When an isolated sheet of PtSe2 (isotropic in-plane strain of +1%) is calculated with r2SCAN meta-GGA, the ionisation energy is 6.0 eV.
When an isolated sheet of SnSb2Te4 is calculated with HSE06 hybrid DFT (remark: doubtful: the step to a band edge, which was taken from another method's bands, may not hold here), the ionisation energy is 4.9 eV.
When an isolated sheet of WMoTe4 (isotropic in-plane strain of +1%) is calculated with DFT (PBEsol), the ionisation energy is 4.8 eV.
We ran DFT-LDA on an isolated sheet of MoSeTe and found that its ionisation energy is 5.3 eV.
We ran HSE06+SOC on an isolated sheet of SnSSe (remark: doubtful) and found that its ionisation energy is 6.8 eV.
When an isolated sheet of Hf4ZrSe10 (isotropic in-plane strain of +1.2%) is calculated with DFT (PBEsol), the ionisation energy is 5.6 eV.
We ran DFT (PBE) on an isolated sheet of WMoS4 (isotropic in-plane strain of -2%) and found that its ionisation energy is 5.7 eV.
We ran HSE06 hybrid DFT on an isolated sheet of HfSnSe2S2 (uniaxial strain εyy = +1.6%, y in-plane and ⊥ shortest lattice vector) (remark: doubtful) and found that its ionisation energy is 6.5 eV.